DFT results

Crystal	System	Functional	Remark	Result
H2O* + O* → 2 OH* on the W(110) surface	-	harmonic transition-state theory on r2SCAN+rVV10//rev-vdW-DF2	the same calculation in rev-vdW-DF2 missed its lab check on barriers	log10 of the backward rate constant in s⁻¹ (300 °C, per site at unit coverages) 9.7
gaseous Ir(SiH3)(CO)	name: carbonyl(silyl)iridium	ωB97M-V without VV10//ωB97X-D3(BJ)	-	dipole moment 3.12 D
wurtzite AlN with Mg on 12.5% of the cation sites and Mo on 4.17% of the cation sites	stress-free, one quasi-random Al40Mg6Mo2N48 cell	r2SCAN+rVV10	-	mean Bader charge of Al 2.50 e; mean Bader charge of Mg 1.69 e; mean Bader charge of Mo 2.27 e; mean Bader charge of N -2.39 e
Rh_6 cluster on 1L-MoS2	lowest form found, unreacted with the surface	PBEsol	the same calculation in r2SCAN+rVV10 missed its lab check; rests on an intact structure that is metastable against reacting with the surface	energy to split into adsorbed clusters of 3 and 3 atoms 1.60 eV
Ir_2 cluster on β-Si3N4(10-10) with 4.5 NH2 and 4.5 NH groups per nm²	-	r2SCAN+rVV10	this method missed its lab check; reactions weren't searched for, so a lower one may exist	energy of a form that breaks surface bonds, relative to the lowest intact form -1.01 eV
Si-I	In_Si-Si_i associate, charge 0, spin 1/2, about Cs symmetry, nucleus: Si with 6 Si at 2.46 to 2.80 Å and 1 In at 2.52 Å, part of the defect and with the most spin	DD-PBE0 on HSE06 geometries	probably depends on the cell's size; the isotropic part lacks core polarization	isotropic ²⁹Si hyperfine coupling a -20.8 MHz; axial ²⁹Si hyperfine coupling b (A∥ = a + 2b) -15.9 MHz
gas-phase reaction Si2H6 + HF → SiH3F + SiH4	-	ωB97M(2)//PBE0-D3(BJ)	not checked against measurements; the barrier from the reactants' complex may be much higher	activation enthalpy at 298 K (one step, from separated reactants) 148.8 kJ/mol
amorphous In-Zn-O with In:Zn = 1:3	O atom (of a hydroxyl; neighbours Zn at 1.98 Å (which has 4 O), In at 2.28 Å (5 O); H at 0.987 Å; 0.99 Å from the defect) at interstitial H (charge +1; as a hydroxyl; nearest metals Zn at 2.3 Å, In at 2.7 Å, Zn at 2.7 Å, Zn at 2.8 Å and In at 2.8 Å)	r²SCAN	not checked against measurements; a learned potential made the glass; without the cell's charged background, about 0.2 eV higher per unit of positive charge; with the core hole its sign may differ	initial-state O 1s binding-energy shift (relative to its element's mean in the defect-free film) 0.53 eV; initial-state O 1s binding-energy shift (relative to the same atom without the defect) 0.87 eV
single Cu adatom on Cu(100) with 25% of the surface-layer atoms replaced by Co	-	transition-state theory on r2SCAN+rVV10 with PBEsol's prefactor	not checked against measurements; the added element's arrangement is assumed	rate per path of hopping in the easiest direction (25 °C) 190 s⁻¹; rate per path of hopping in the easiest direction (100 °C) 22000 s⁻¹; rate per path of hopping in the easiest direction (250 °C) 5.1e+06 s⁻¹; rate per path of hopping in the easiest direction (400 °C) 1e+08 s⁻¹
perovskite SrHfO3 with 2 Sc substituting for Hf and 1 O vacancy per 8 formula units	lowest arrangement found, stress-free, space group Pm, pseudocubic axes a ≤ b ≤ c, single domain at 0 K and fixed strain	LDA	not checked against measurements	permittivity between fields of ±1 MV/cm (along a) 26.8; polarization induced by 1 MV/cm (along a) 2.28 μC/cm²; energy density stored at 1 MV/cm (along a) 1.14 J/cm³
gaseous SbHF⁻	singlet, anion of: fluorohydridoantimony	ωB97X-D3(BJ)	-	zero-point energy 0.185 eV
H_i defect in an MIM stack, Ru(0001)/a-Al2O3/Ru(0001)	3.1 Å inside the electrode from interface 1, 10.5×10¹³ per cm²	HSE06	one site in one model; run without spin	Bader charge of the H atom -0.21 e
aqueous conversion of [Zr(NH3)(OH)2(H2O)5]²⁺ (dodecahedral, singlet) to [Zr(NH3)(OH)2(H2O)4]²⁺ (pentagonal bipyramidal, singlet)	balanced by liquid water	PBE0-D3(BJ)/SMD//B3LYP-D4 with no outer waters	not checked against measurements	standard Gibbs energy change at 25 °C -12.9 kJ/mol
gas-phase reaction TiCl4(OMe2) → TiCl4 + Me2O	-	ωB97M-V//PBE0-D3(BJ)	not checked against measurements	bond dissociation enthalpy at 298 K 39.2 kJ/mol; Gibbs energy of reaction at 298 K and 1 bar -6 kJ/mol; Gibbs energy of reaction at 500 K and 1 bar -37 kJ/mol; Gibbs energy of reaction at 700 K and 1 bar -68 kJ/mol
gas-phase oxidative addition Rh(MeCp) + SiH2Cl2 → Rh(SiH2Cl)(MeCp)Cl	-	r2SCAN-D4//ωB97X-D3(BJ)	the same calculation in ωB97M-V missed its lab check on activation energies	transition-state enthalpy at 298 K (relative to the separated reactants, singlet path, step 2 of 2) -164.4 kJ/mol
an O vacancy with added N near the interface of amorphous HfO2 on amorphous InGa3Zn2O8	1.0 Å into the amorphous HfO2 from interface 1	HSE06	one site in one model; this method missed its lab check	isotropic N-14 hyperfine coupling of the atom with the most spin (charge state 0) 20.7 MHz
dried a-SiO2 slab with a free OH coverage of 1.4 nm⁻² and strained Si exposed at the surface	Si atom (in Cl3Si; bonded to 3 Cl, and to O of the surface) of reacted SiCl4 (split into Cl3Si (on O) and Cl (on Si)), coverage 0.69 per nm²	HSE06 ΔSCF on r2SCAN+rVV10 geometries	not checked against measurements; one small patch, and a learned potential made the glass; the surface is metastable, as it has a lower form; other products may be lower	core-level Si 2p3/2 binding-energy shift (relative to Si bonded to 4 Cl in gaseous SiCl4) -0.75 eV
bare (0001) surface of α-Al2O3	C atom (bonded to N and 2 C; C-N 1.36 Å, C-C 1.40 to 1.41 Å) of intact adsorbed benzotriazole, coverage 0.73 per nm²	HSE06 ΔSCF on r2SCAN+rVV10 geometries	its lab check passed, but had no case like this	core-level C 1s binding energy (from the vacuum level of the adsorbate-free surface, calibrated to one measured line) 291.00 eV
bulk ZrO2 (orthorhombic, Pca2_1, No. 29)	stress-free	HSE06 on r2SCAN+rVV10 geometries	not checked against measurements	theoretical band gap 5.53 eV
a-HfO2 (6.7 OH/nm²)	S atom (bonded to 2 H, and to Hf of the surface) of intact adsorbed H2S, coverage 0.84 per nm²	HSE06 ΔSCF on r2SCAN+rVV10 geometries	not checked against measurements; one small patch, and a learned potential made the glass	core-level S 2p3/2 binding-energy shift (relative to S bonded to 2 H in gaseous H2S) -1.34 eV
the aqueous oxidation of the In-P bond of In(OH)2(H2O)-PH2 (a cluster model of InP) by Cl2	3 further explicit waters, etchant at 1 mol/L, multistep oxidation	ωB97M-V/SMD//B3LYP-D4	this method missed its lab check; the change with temperature is unreliable; rough, as its top isn't a saddle; the metal has fewer neighbors than in many solids, so may react far more easily than its film; the metal may hold too few waters; ωB97M-V's barriers on metals are below measured ones	Gibbs energy barrier at 80 °C (largest rise from the reactants or any minimum reached first) 20.0 kJ/mol; log10 of the Eyring rate per bond in s⁻¹ (80 °C, 1 mol/L of etchant) 9.9
(Zn, Mo) co-doped layered hexagonal GaN with 6.25% Zn and 2.08% Mo on the cation sites, layers held flat	stress-free, one quasi-random Ga44Zn3MoN48 cell	r2SCAN+rVV10	-	effective coordination number of Ga 3.5; mean bond length of Ga 1.938 Å; effective coordination number of Zn 3.3; mean bond length of Zn 1.987 Å; effective coordination number of Mo 3.7; mean bond length of Mo 1.882 Å
interstitial In in amorphous BN with sp²-hybridized bonding	charge +2, Fermi level at mid-gap, mean over cells' lowest sites	DD-PBE0 on r2SCAN geometries	not checked against measurements; the glass is a bond-switching model; the glass settled further in some cells; charge or spin leaves the guest in some cells; this method may prefer other sites	solution energy (against a free In atom) -0.29 eV
InP (F-43m) with O on 3.12% of the P sites (6.1×10²⁰ cm⁻³)	periodic array of neutral dopants, at the undoped r2SCAN+rVV10 lattice, no spin-orbit coupling	TASK on r2SCAN geometries	not checked against measurements; a negative gap means that bands overlap; its carriers are neither clearly free nor bound	theoretical gap between the doped cell's filled and empty bands (at the sampled k-points) -0.189 eV
cubic O3Y2	Ti_i	HSE06	a lower state may be missing; this method missed its lab check on levels	emission width at 300 K (hole capture at charge +2) 0.69 eV
bare Ge(100) in the p(2×2) buckled-dimer reconstruction	surface Ge atom (bonded to 3 Ge, and to Cl of the adsorbate; 0.7 Å below the adsorbate-free surface's top heavy atom) beside intact adsorbed MoO2Cl2, coverage 0.78 per nm²	r2SCAN ΔSCF on r2SCAN+rVV10 geometries	its lab check passed, but had no case like this; a 3p hole stands in for the 3d one	core-level Ge 3d5/2 binding energy (from the vacuum level of the adsorbate-free surface, calibrated to one measured line) 34.18 eV; core-level Ge 3d5/2 binding-energy shift (relative to the substrate's own line) 0.38 eV; initial-state part of the Ge 3d5/2 shift (relative to the substrate's own line) 0.34 eV; final-state (screening) part of the Ge 3d5/2 shift (relative to the substrate's own line) 0.04 eV
polar orthorhombic (Pca21) ZrO2 with Mg on 3.12% of the cation sites and Mo on 3.12% of the cation sites	stress-free, one quasi-random Zr30MgMoO64 cell	r2SCAN+rVV10	not checked against measurements	Hill bulk modulus 192 GPa; Hill shear modulus 103 GPa
an extra Ru atom in amorphous LaAlO3	charge +2, Fermi level at mid-gap, mean over cells' lowest sites	PBEsol on r2SCAN geometries	not checked against measurements; a learned potential made the glass	solution energy (against bulk Ru) 3.20 eV; solution energy (against a free Ru atom) -4.57 eV
the reactant complex of the gas-phase reaction HfCp2Cl2 + C6H5OH → Hf(OC6H5)Cp2Cl + HCl	singlet; second reactant: a molecular model of a phenolic hydroxyl; surface modeled: an oxidised carbon mask, or a resist	ωB97X-D3(BJ)	-	H-Cl distance (bond that the reaction forms) 2.40 Å; H-Cl Mayer bond order (bond that the reaction forms) 0.06
breaking of the germanium-hydrogen bond in Ge(SiH3)F2-H (a molecular model of SiGe) by the F⁻ ion in water	3 further explicit waters, etchant at 1 mol/L, associative path	LC-ωPBE-D3(BJ)/SMD//B3LYP-D4	this method missed its lab check; ωB97M-V's barriers for Ge and SiGe are far above those from measured etch rates	Gibbs energy barrier at 25 °C (largest rise from the reactants or any minimum reached first) 145.7 kJ/mol; log10 of the Eyring rate per bond in s⁻¹ (25 °C, 1 mol/L of etchant) -12.7
the reaction Mo(CH2CHCH2)* → Mo(CH2CHCH)* + H* on Mo(110)	-	harmonic transition-state theory on rev-vdW-DF2	this method missed its lab check on barriers	log10 of the forward rate constant in s⁻¹ (200 °C) 5.7; log10 of the forward rate constant in s⁻¹ (300 °C) 7.0; log10 of the forward rate constant in s⁻¹ (400 °C) 8.0; log10 of the backward rate constant in s⁻¹ (300 °C, per site at unit coverages) 4.0
amorphous In-Zn oxide (In:Zn = 1:5)	O atom (bonded to 1 In and 3 Zn; 3.55 Å from the defect) at an O vacancy (charge 0; the missing O was bonded to 3 In and 2 Zn; nearest metals In at 1.5 Å, Zn at 2.2 Å, Zn at 2.3 Å, In at 2.6 Å and In at 2.6 Å)	r²SCAN	not checked against measurements; a learned potential made the glass; with the core hole its sign may differ	initial-state O 1s binding-energy shift (relative to its element's mean in the defect-free film) 0.24 eV; initial-state O 1s binding-energy shift (relative to the same atom without the defect) 0.10 eV